First-principles data

compound  symmetry  system  method  remark  fault energy [mJ/m²]
zinc  P6_3/mmc  extrinsic SF on (0001)  RPBE on r²SCAN geometries  not checked against measurements  138